Calculated properties

Q: What does r2SCAN give for Li4GeSe4 (Cmcm, orthorhombic)?
A: The formation energy is -1.06 eV atom⁻¹.

Q: What does r2SCAN give for ScTaPd6 (P4/mmm, tetragonal)?
A: The theoretical E_g (with SOC) is 0.00 eV.